Calculated properties

GaSbP2 [P3m1] by DFT (LDA) -> average volume per atom 23.2 Å^3/atom
iridium platinum germanide IrPtGe2 [Pmn21], at 12 GPa by DFT-PBEsol -> density of states N(E) averaged over approximately E_F ± 0.2 eV 0.141 states/eV per atom
trigonal tellurium, +2% uniaxial deformation along [1-100] by PBE+D3 -> strain energy per atom 1.669 meV/atom, uniaxial normal stress (compression negative) 0.675 GPa
nickel tin niobium oxide NiSnNb2O8 [C2/m], (001) in-plane biaxial strain of -0.5% by PBE+U -> net magnetic moment μ 0.17 Bohr magnetons per atom
rhenium iron silicide ReFe2Si [Fm-3m] by DFT (r2SCAN) -> density of states N(E) averaged over approximately E_F ± 0.2 eV 0.638 states/eV per atom, average band velocity magnitude at E_F 3.156 10⁵ m/s, spin polarization near the Fermi level 64.69 %, maximum local spin moment 1.384 Bohr magnetons
tantalum niobium vanadium nitride TaNb2V3N6 [Pm], [010] axis strained by -3%, remaining dimensions unchanged by DFT-PBE -> density of states N(E) averaged over approximately E_F ± 0.4 eV 0.159 states/eV per atom
Li2TiF6 [P42/mnm], -4.5% biaxial strain in the (001) plane by DFT-PBE -> strain energy per atom 18.46 meV/atom, average in-plane stress (tensile positive) -6.271 GPa
Ru3Co5 intermetallic [Pmm2] by DFT (LDA) -> average volume per atom 11.0 Å^3/atom